First-principles data

Within DFT (PBEsol), a-Mo65P35 (melt-quenched) (remark: a learned potential made the glass) is found to have a typical spacing between each phosphorus atom and the closest other phosphorus atom of 2.92 Å, a typical separation between each P atom and its closest Mo atom of 2.38 Å and a typical spacing between each molybdenum atom and the closest other molybdenum atom of 2.69 Å.
Randomly distributed P_Ti substitutional defects in titanium (P6_3/mmc) (6.2 per 100 lattice sites) was studied in DFT (PBEsol) (remark: many defects may have changed form on relaxing; a cell changed shape, which a film might not allow), where its typical P–P NN distance equals 3.93 Å, its typical separation of P from its nearest Ti neighbour equals 2.56 Å and its typical Ti–Ti NN distance equals 2.71 Å.
Within DFT (PBEsol), a-Ir80P20 (melt-quenched) (remark: a learned potential made the glass) is found to have a typical spacing between each phosphorus atom and the closest other phosphorus atom of 3.21 Å, a typical separation between each P atom and its closest Ir atom of 2.27 Å and a typical spacing between each iridium atom and the closest other iridium atom of 2.61 Å.
amorphous Ru65P35 (melt-quenched) was studied in DFT (PBEsol) (remark: a learned potential made the glass), where its typical spacing between each phosphorus atom and the closest other phosphorus atom equals 3.00 Å, its typical separation between each P atom and its closest Ru atom equals 2.27 Å and its typical spacing between each ruthenium atom and the closest other ruthenium atom equals 2.66 Å.
Within DFT (PBEsol), randomly placed P atoms on Si sites in NiSi2 (Fm-3m) (12.1 per 100 lattice sites, or 18% of the Si sites) is found to have a typical P–P NN distance of 2.85 Å, a typical separation of P from its nearest Ni neighbour of 2.32 Å, a typical separation of P from its nearest Si neighbour of 2.69 Å, a typical Ni–Ni NN distance of 3.78 Å, a typical separation of Ni from its nearest Si neighbour of 2.32 Å and a typical Si–Si NN distance of 2.66 Å.
Randomly distributed P_Si substitutional defects in cobalt disilicide (Fm-3m) (5.8 per 100 lattice sites, or 9% of the Si sites) was studied in DFT (PBEsol), where its typical P–P NN distance equals 3.67 Å, its typical separation of P from its nearest Co neighbour equals 2.23 Å, its typical separation of P from its nearest Si neighbour equals 2.65 Å, its typical Co–Co NN distance equals 3.69 Å, its typical separation of Co from its nearest Si neighbour equals 2.28 Å and its typical Si–Si NN distance equals 2.62 Å.
Within DFT (PBEsol), randomly placed P atoms on Si sites in TiSi2 (Fddd) (2.9 per 100 lattice sites, or 4% of the Si sites) is found to have a typical P–P NN distance of 4.78 Å, a typical separation of P from its nearest Ti neighbour of 2.48 Å, a typical separation of P from its nearest Si neighbour of 2.51 Å, a typical Ti–Ti NN distance of 3.16 Å, a typical separation of Ti from its nearest Si neighbour of 2.53 Å and a typical Si–Si NN distance of 2.51 Å.
Within DFT (PBEsol), a-Rh80P20 (melt-quenched) (remark: a learned potential made the glass) is found to have a typical spacing between each phosphorus atom and the closest other phosphorus atom of 3.46 Å, a typical separation between each P atom and its closest Rh atom of 2.26 Å and a typical spacing between each rhodium atom and the closest other rhodium atom of 2.61 Å.